* MoCp(CO)2(NO) adsorbed on Mo(321) precovered with 10.8 NH per nm², 1.67 nm² cell: rev-vdW-DF2 (remark: the surface itself rearranges; an adsorbed state may be short-lived; it may split as it lands) shortest bond from adsorbate Mo to surface Mo 3.16 Å, shortest bond from adsorbate O to surface Mo 2.16 Å, shortest bond from adsorbate N to surface Mo 2.05 Å, longest Mo-C bond length within the adsorbate 2.42 Å, longest C-C bond length within the adsorbate 1.43 Å, longest C-O bond length within the adsorbate 1.22 Å